DFT results

Task: estimate the HSE06 hybrid DFT result for the Sr-Ca-Pt-Ga compound SrCaPt2Ga4 in Amm2 (remark: doubtful: it includes the strain energy of another functional's geometry).
Answer: formation enthalpy -0.8 eV atom⁻¹

Task: estimate the PET-OMat-S (machine-learned potential) result for Hg7S3SeTe3 in R3m.
Answer: formation enthalpy -0.1 eV atom⁻¹

Task: estimate the TPSS result for RhPt2Mg3 in P4/mmm (remark: doubtful: it includes the strain energy of another functional's geometry).
Answer: formation enthalpy -0.7 eV atom⁻¹

Task: estimate the PET-OMat-S (machine-learned potential) result for the Mg-Sc-Pt compound MgSc2Pt2 in Immm.
Answer: formation enthalpy -1.0 eV atom⁻¹

Q: What does r2SCAN meta-GGA give for MgY2Ag in Fm-3m?
A: The formation enthalpy is -0.2 eV atom⁻¹.

Task: estimate the DFT (PBEsol) result for AlC2SbZr4 in P-6m2.
Answer: formation enthalpy -0.8 eV atom⁻¹

Q: What does r2SCAN meta-GGA give for the Mg-Zn-Cd-In compound Mg4Zn3CdIn4 in P-43m?
A: The formation enthalpy is -0.1 eV atom⁻¹.

Q: What does HSE06 hybrid DFT give for Zn3Si2GeP6 in C2?
A: The formation enthalpy is -0.3 eV atom⁻¹.

Task: estimate the DFT-LDA result for K2NaLiTe2 (potassium sodium lithium telluride) in P-4m2.
Answer: formation enthalpy -1.0 eV atom⁻¹

Q: What does BEEF-vdW give for Li2MgCdN2 (lithium magnesium cadmium nitride) in R3m?
A: The formation enthalpy is -0.3 eV atom⁻¹.

Task: estimate the DFT (PBEsol) result for the Zr-Au-Al compound Zr2AuAl3 in R-3m.
Answer: formation enthalpy -0.6 eV atom⁻¹

Task: estimate the r2SCAN+rVV10 result for ordered Zn0.25Cd0.75Te in R3m (remark: doubtful: it includes the strain energy of another functional's geometry).
Answer: formation enthalpy -0.5 eV atom⁻¹

Q: What does optB86b-vdW give for NaLiNi2O4 (sodium lithium nickel oxide) in P-1 (remark: doubtful: it includes the strain energy of another functional's geometry)?
A: The formation enthalpy is -1.4 eV atom⁻¹.

Task: estimate the DFT-LDA result for Pb3Hf2SnO9 (lead hafnium tin oxide) in P3m1 (remark: doubtful: it includes the strain energy of another functional's geometry).
Answer: formation enthalpy -2.6 eV atom⁻¹

Task: estimate the r2SCAN+D4 result for InSe (indium selenide) in Pnnm.
Answer: formation enthalpy -0.6 eV atom⁻¹
In experiments on InSe (phase not stated), the formation enthalpy is -118 kJ/mol (298.15 K).

Q: What does DFT (PBEsol) give for CuZnHgBS4 in I-4?
A: The formation enthalpy is -0.5 eV atom⁻¹.